Calculated properties

Task: estimate the r2SCAN result for a (11-24) slab of NiAs-type manganese antimonide.
Answer: work function Φ 4.37 eV

Q: What does r2SCAN give for a (221) slab of Ti8C3N2 (C2/m)?
A: The work function Φ is 3.72 eV.